Calculated properties

At the r²SCAN+rVV10 level, orthorhombic MgBa2AsP (Cmc21, no. 36) (at 600 K) shows a median speed (heat carriers along the worst direction) of 1.7 km/s and a median lifetime (heat carriers along the worst direction) of 12 ps. According to r²SCAN, hexagonal AgLa3GeS7 (P63, no. 173) (at 300 K) has a median speed (heat carriers along the best direction) of 1.7 km/s and a median lifetime (heat carriers along the best direction) of 11 ps.